bare (111) face of copper, Si(NCO)4 adsorbed on a full inhibitor layer of butanethiol (bound by BuSH → C4H9S* + ½ H2; 6.1 per nm²), 1.48 nm² cell by rev-vdW-DF2//r²SCAN+rVV10 (remark: not checked against measurements) → molecular ΔE_ads (negative for binding) -0.36 eV
bare Co(0001), MoCl5 adsorbed on a full inhibitor layer of ethanol (bound by EtOH → C2H5O* + ½ H2; 5.4 per nm²), less one molecule per cell,, 1.47 nm² cell by r²SCAN+rVV10 (remark: not checked against measurements; the reference layer relaxed to a lower form) → molecular ΔE_ads (negative for binding) -3.85 eV